DFT results

Task: estimate the r2SCAN+SOC result for Hf₄PtZn in Cmmm.
Answer: calculated energy gap 0.00 eV

Q: What does r2SCAN+SOC give for Pt3Cd in Pm-3m (-0.8% biaxial strain in the (001) plane)?
A: The calculated energy gap is 0.00 eV.

Q: What does PBEsol0 give for hafnium(IV) selenide (HfSe₂) in Pca2₁?
A: The calculated energy gap is 2.07 eV.
Experimentally, HfSe2 (1T) has a band gap of 1.1 eV (indirect).

Q: What does hybrid DFT (HSE06) give for Hf₂LuNbO₈ in I4̄?
A: The calculated energy gap is 4.99 eV.